Calculated properties

1. PtRuScSn [I-4m2, #119]: OFR2 calculated E_gap 0.00 eV